Simulation summary

With r2SCAN meta-GGA, we obtain for Mn2NH in R-3m a mass density of 5.95 g/cm³, a signed distance to the hull of all other phases (positive above) of 72 meV per atom, a crystal binding energy relative to isolated atoms of 3.70 eV/atom and a total density of states (TDOS) at EF of 0.30 per eV per atom. Calculations on zirconium titanate in P2/c with r2SCAN meta-GGA yield a mass density of 5.30 g/cm³ and a crystal binding energy relative to isolated atoms of 7.15 eV/atom. Measurements on ZrTiO4 (orthorhombic, Pbcn) find a density of 5.15 g/cm³ (theoretical density from unit cell). Calculations on LiMgCuGa in F-43m with r2SCAN meta-GGA yield a mass density of 4.47 g/cm³, a signed distance to the hull of all other phases (positive above) of 170 meV per atom, a crystal binding energy relative to isolated atoms of 2.60 eV/atom and a total density of states (TDOS) at EF of 0.28 per eV per atom. Calculations on Mg4Zr7N11 in C2/m with r2SCAN+rVV10 yield a mass density of 5.84 g/cm³, a signed distance to the hull of all other phases (positive above) of 16 meV per atom, a crystal binding energy relative to isolated atoms of 6.40 eV/atom and a total density of states (TDOS) at EF of 0.17 per eV per atom.